Calculated properties

Q: What does DFT-r2SCAN give for Nb2Ga7C in R-3m?
A: The mass per unit volume is 6.94 g cm⁻³, the energy relative to the most stable decomposition products is 132 meV per atom, the E_coh per atom is 4.18 eV/atom and the density of states at the Fermi level is 0.33 per eV per atom.

Task: estimate the r2SCAN+rVV10 result for NaCaBe4As4 in Cmmm.
Answer: average volume per atom 17.1 A^3/atom

Q: What does DFT-r2SCAN give for Ca3Sc2Ti3O12 in R3?
A: The static dielectric constant κ is 22.6.

Q: What does HSE06+D3 give for CaCuTeI in P3m1?
A: The calculated direct band gap is 2.72 eV, the mass per unit volume is 5.25 g cm⁻³ and the energy relative to the most stable decomposition products is 72 meV per atom.

Task: estimate the r2SCAN+rVV10 result for CaAu3P2 in P63/mmc.
Answer: formation enthalpy -0.48 eV/atom

Task: estimate the DFT-r2SCAN result for LiAlSnF6 in R3m.
Answer: formation enthalpy -3.18 eV/atom

Task: estimate the DFT-HSE06 result for CsNaZrTe3 in Cmcm.
Answer: calculated direct band gap 0.81 eV

Task: estimate the DFT-r2SCAN result for Bi2UO6 in P-3m1.
Answer: calculated bandgap 1.61 eV